We ran PBE+D3(BJ) on neutral interstitial oxygen in trigonal Ga2AlN2P (P3m1, no. 156) (36-atom supercell) and found that its DOS near E_F (about ±0.4 eV) is 0.092 states/eV per atom.
We ran DFT (PBE) on Bi7AsSe4 (P3m1) (remark: doubtful) and found that its DOS near E_F (about ±0.4 eV) is 0.446 states/eV per atom.
We ran DFT (r2SCAN) on hexagonal TaMoS2Te2 (P-6m2, no. 187) and found that its DOS near E_F (about ±0.4 eV) is 0.498 states/eV per atom.
When Al4Zr2C5 (R-3m) is calculated with BLYP, the DOS near E_F (about ±0.4 eV) is 0.159 states/eV per atom.